Computed values

tetragonal Y<sub>3</sub>Zn<sub>2</sub>Ga in P4/mmm
functional: hybrid DFT (HSE06)
density of states within about 0.2 eV of the Fermi level: 0.576 states/eV per atom

orthorhombic niobium disilicide in Cmcm
functional: r2SCAN+D3(BJ)
density of states within about 0.2 eV of the Fermi level: 0.374 states/eV per atom

MgAg2Al2 in C2/m, +3.6% biaxial strain in the (001) plane
functional: TASK
density of states within about 0.2 eV of the Fermi level: 0.210 states/eV per atom

hexagonal Ru<sub>4</sub>C<sub>2</sub>SSe in P-6m2
functional: vdW-DF2
density of states within about 0.2 eV of the Fermi level: 0.787 states/eV per atom

tetragonal Y<sub>2</sub>SbTe in P4/mmm, constrained to the In<sub>2</sub>SbTe lattice
functional: DFT (LDA)
density of states within about 0.2 eV of the Fermi level: 0.362 states/eV per atom
mean Fermi velocity: 7.477 10⁵ m/s

hexagonal Mo<sub>2</sub>GaC in P-6m2
functional: SCAN+rVV10
density of states within about 0.2 eV of the Fermi level: 0.557 states/eV per atom
mean Fermi velocity: 3.872 10⁵ m/s
energy relative to the R3m structure: 57.07 meV/atom

monoclinic Ge<sub>4</sub>Si<sub>3</sub>C in Pm, under biaxial strain of -2.4% in the (100) plane
functional: HSE12
density of states within about 0.2 eV of the Fermi level: 0.045 states/eV per atom
energy relative to the unstrained cell: 15.82 meV/atom
mean in-plane stress, positive in tension: -5.896 GPa

hexagonal Mo<sub>3</sub>N in P6<sub>3</sub>22, constrained to the Ti<sub>3</sub>N lattice
functional: r2SCAN+SOC
density of states within about 0.2 eV of the Fermi level: 0.676 states/eV per atom

hexagonal Zr<sub>3</sub>PdCu<sub>2</sub>Al<sub>3</sub> in P-62m
functional: DFT (r2SCAN)
density of states within about 0.2 eV of the Fermi level: 0.454 states/eV per atom

hexagonal CaZnGe in P6<sub>3</sub>/mmc
functional: hybrid DFT (HSE06)
density of states within about 0.2 eV of the Fermi level: 0.106 states/eV per atom

tetragonal TaVMoRu in P4mm
functional: DFT (PBEsol)
density of states within about 0.2 eV of the Fermi level: 0.463 states/eV per atom
mean Fermi velocity: 3.751 10⁵ m/s
shear modulus (Hill average): 108.1 GPa
Young's modulus (Hill average): 284.5 GPa
elastic constant C11: 448.5 GPa
elastic constant C12: 160.0 GPa

tetragonal BaZrCu in P4/nmm, constrained to the BaZrPt lattice
functional: HISS+SOC
density of states within about 0.2 eV of the Fermi level: 0.903 states/eV per atom

hexagonal ScTaB<sub>4</sub> in P6/mmm
functional: r2SCAN+SOC
density of states within about 0.2 eV of the Fermi level: 0.145 states/eV per atom

hexagonal Cu<sub>3</sub>C in P6<sub>3</sub>22
functional: DFT (LDA)
density of states within about 0.2 eV of the Fermi level: 0.655 states/eV per atom

orthorhombic Ge<sub>2</sub>Pb<sub>5</sub>C in Pmm2
functional: DFT (PBEsol)
density of states within about 0.2 eV of the Fermi level: 0.357 states/eV per atom

tetragonal Fe<sub>2</sub>Pd<sub>3</sub>Cu in P4/mmm
functional: WC
density of states within about 0.2 eV of the Fermi level: 0.699 states/eV per atom
spin polarisation near the Fermi level: -55.26 %
largest spin moment on one atom: 3.018 μB

monoclinic CsRbAuF<sub>6</sub> in Cm, under biaxial strain of +1% in the (010) plane
functional: DFT (PBEsol)
remark: doubtful: the average over energy may be far from the value at the Fermi level itself, and can even change the other way
density of states within about 0.2 eV of the Fermi level: 0.593 states/eV per atom

hexagonal Y<sub>2</sub>In in P6<sub>3</sub>/mmc, uniaxial [1-100] strain of +1.2%
functional: DFT (r2SCAN)
density of states within about 0.2 eV of the Fermi level: 1.274 states/eV per atom
energy relative to the unstrained cell: 0.525 meV/atom
uniaxial stress, positive in tension: 0.547 GPa

orthorhombic Ge<sub>2</sub>Sn<sub>4</sub>SiC in Amm2, uniaxial [100] strain of +1.6%
functional: HISS
density of states within about 0.2 eV of the Fermi level: 0.086 states/eV per atom
energy relative to the unstrained cell: 1.759 meV/atom
uniaxial stress, positive in tension: 1.536 GPa

Ca2AgAu4Sb3 in P-4m2
functional: optB88-vdW
density of states within about 0.2 eV of the Fermi level: 0.319 states/eV per atom

tetragonal PbNb<sub>2</sub>GaSb<sub>2</sub> in P-4m2
functional: DFT (LDA)
density of states within about 0.2 eV of the Fermi level: 0.390 states/eV per atom

tetragonal MgRhCu<sub>2</sub> in I-4m2, constrained to the MgAgCu<sub>2</sub> lattice
functional: mTASK
density of states within about 0.2 eV of the Fermi level: 0.489 states/eV per atom
mean Fermi velocity: 5.121 10⁵ m/s

tetragonal Ti<sub>2</sub>IrB<sub>2</sub> in P4/mbm
functional: DFT (LDA)
density of states within about 0.2 eV of the Fermi level: 0.450 states/eV per atom

trigonal Zr<sub>3</sub>TiBi<sub>2</sub>As<sub>2</sub> in P3m1
functional: DFT (LDA)
density of states within about 0.2 eV of the Fermi level: 0.301 states/eV per atom